DFT results

transition-state theory on HSE06-D3(BJ)//r2SCAN+rVV10 gives the etch step (*N)SiF3 + H2O(g) + H2O(g) → *NH + H2O(g) + SiF3(OH)(g) (H2O breaking the last Si-N back bond, with a second H2O as the proton's relay; once the site has reacted with 2 HF; the site also has a dative bond) on β-Si3N4(0001) with 6.0 NH2 and 6.0 NH per nm² (1.50 nm² cell) (remark: r2SCAN+rVV10 missed its lab check on barriers; a higher saddle may lie on the way; other bonds change too; the reference surface relaxed to a lower form) a log10 of the rate coefficient in s⁻¹ for crossing the activation barrier from the adsorbed state, 25 °C of -6.7, a log10 of the rate coefficient in s⁻¹ for crossing the activation barrier from the adsorbed state, 250 °C of 0.5 and a log10 of the rate coefficient in s⁻¹ for crossing the activation barrier from the adsorbed state, 600 °C of 4.2.